{"compound": "supported Cu_3 cluster on bare α-Al2O3(0001)", "system": "most favorable stacked or standing-up configuration", "method": "r2SCAN+rVV10", "shortest Cu-Cu distance in the cluster [angstrom]": 2.26, "distance to the nearest surface O atom [angstrom]": 2.06, "Σq_Bader over the cluster atoms [e]": 0.00, "cluster-projected net spin moment, Hirshfeld scheme [Bohr magnetons]": 0.7, "cluster/support interaction energy with the isolated cluster kept at its adsorbed geometry (positive for attraction) [eV]": 3.07}
{"compound": "a 4-atom Cu cluster on Si0.5Ge0.5(100)-(2×1), with one H on each dimer atom", "system": "lowest heaped or upright form", "method": "r2SCAN+rVV10", "remark": "an atom lies within the surface", "shortest Cu-Cu distance in the cluster [angstrom]": 2.34, "distance to the nearest surface H atom [angstrom]": 1.68, "Σq_Bader over the cluster atoms [e]": 0.10, "cluster-projected net spin moment, Hirshfeld scheme [Bohr magnetons]": 0.0, "cluster/support interaction energy with the isolated cluster kept at its adsorbed geometry (positive for attraction) [eV]": 4.68}
{"compound": "Cu_6 cluster on monolayer MoSe2", "system": "lowest-energy flat-lying configuration", "method": "r2SCAN+rVV10", "shortest Cu-Cu distance in the cluster [angstrom]": 2.35, "distance to the nearest surface Se atom [angstrom]": 2.37, "Σq_Bader over the cluster atoms [e]": 0.47, "cluster-projected net spin moment, Hirshfeld scheme [Bohr magnetons]": 0.0, "cluster/support interaction energy with the isolated cluster kept at its adsorbed geometry (positive for attraction) [eV]": 3.23}
{"compound": "cluster of 5 Cu atoms on the bare TaC(100) surface", "system": "lowest-energy flat-lying configuration", "method": "r2SCAN+rVV10", "shortest Cu-Cu distance in the cluster [angstrom]": 2.36, "distance to the nearest surface C atom [angstrom]": 1.97, "Σq_Bader over the cluster atoms [e]": -0.05, "cluster-projected net spin moment, Hirshfeld scheme [Bohr magnetons]": 0.0, "cluster/support interaction energy with the isolated cluster kept at its adsorbed geometry (positive for attraction) [eV]": 9.77}